Calculated properties

Crystal & Symmetry & System & Functional & Remark & Result \\
\hline
IGZO & P2/m & Rh_{Ga} center, Ga and Zn ordered in rows, charge +2, atom: Ga with 5 O at 1.86 to 2.42 Å, 3.2 Å from the defect & r2SCAN ΔSCF & such values missed their lab check, which had only other elements & core-level Ga 2p binding-energy shift (relative to the perfect crystal) 0.87 eV; initial-state part of the Ga 2p shift (relative to the perfect crystal) 0.95 eV; final-state (screening) part of the Ga 2p shift (relative to the perfect crystal) -0.08 eV \\
β-gallium oxide & - & Si_{Ga}–H_{i} center, charge 0, on the Ga site with 4 O at 1.84 to 1.87 Å, atom: Ga with 1 H at 1.74 Å and 4 O at 1.86 to 1.93 Å, 1.7 Å from the defect & HSE06 ΔSCF on r2SCAN geometries & such values missed their lab check, which had only other elements & core-level Ga 2p binding-energy shift (relative to the same site in the perfect crystal) -0.24 eV; core-level Ga 2p binding-energy shift (relative to the mean over Ga's sites in the perfect crystal) -0.19 eV \\